formula, system, functional, remark, E − E_rutile [meV per formula unit]
anatase TiO2 co-doped with 1 Gd substituting for Ti and 1 interstitial H per 16 formula units, "lowest arrangement found, stress-free", HSE06 on r2SCAN+rVV10 geometries, the same calculation in r2SCAN+rVV10 missed its lab check; the rutile cell can't hold a distortion that may lower it; the frozen 4f shell biases this method; these methods wrongly put other TiO2 phases below rutile, -84.2
α-PbO2-type TiO2 with 1 Y and 1 P both substituting for Ti per 16 formula units, "lowest arrangement found, stress-free", r2SCAN+rVV10, this method missed its lab check; the rutile cell can't hold a distortion that may lower it; the α-PbO2-type cell is partly reconstructed; these methods wrongly put other TiO2 phases below rutile; the α-PbO2-type cell's phonons weren't tested, -54.2